DFT results

Crystal; Space group; Case; Method; Remark; Surface energy [J/m2]
Y₄N₂S₂Se; C2/m, no. 12; (010) slab, 3.8 Å thick layer; HSE06; -; 0.84
AlNb₂Ta; P4/mmm, no. 123; (110) slab, 11.9 Å thick layer; rev-vdW-DF2; doubtful: it includes the strain energy of another functional's geometry; 2.35
VO₂; I4/m, no. 87; (100) slab, 5.0 Å thick layer; r2SCAN; -; 0.55
WPtSrO₆; P312, no. 149; (112̄0) slab, 10.5 Å thick layer; HSE06; doubtful: a missing or small moment may come from starting with too little spin, or none; 1.07